First-principles data

At the PET-MAD-S 1.6 (machine-learned potential) level, hexagonal IrRh3Cu3 in No. 176 shows a lowest zone-center optical phonon frequency (negative if imaginary) of 111.1 1/cm.
At the PBEsol level, tetragonal TiNbGe in No. 129 shows a lowest zone-center optical phonon frequency (negative if imaginary) of 97.75 1/cm.